Simulation summary

r2SCAN predicts that Ti4AlGaO2 (P-3m1, No. 164) (superlattice with 2/2 periodicity) has a formation energy per atom of -1.61 eV atom⁻¹.
r2SCAN predicts that TaRh (P4/mmm, No. 123) has a formation energy per atom of -0.50 eV atom⁻¹.
SevenNet-0 (machine-learned potential) gives TaAgCu2 (I4/mmm, No. 139) a formation energy per atom of 0.17 eV atom⁻¹.
r2SCAN predicts that Cr3Mo3Si2 (R32) (1 + 1 superlattice) has a formation energy per atom of -0.18 eV atom⁻¹.
r2SCAN predicts that LaAg2AlPb (I4mm, No. 107) (superlattice with 3/3 periodicity) has a formation energy per atom of -0.36 eV atom⁻¹.
HSE06 gives Ge2Po2TeS (Pm, No. 6) (superlattice with 1/1 periodicity) (remark: doubtful: it includes the strain energy of another functional's geometry) a formation energy per atom of 0.01 eV atom⁻¹.
r2SCAN gives Ti2Pd3Pt3 (R-3m, No. 166) (superlattice with 2/2 periodicity) a formation energy per atom of -0.81 eV atom⁻¹.
r2SCAN predicts that SrCaRh2O2 (P-4m2, No. 115) (superlattice with 1/1 periodicity) has a formation energy per atom of -1.40 eV atom⁻¹.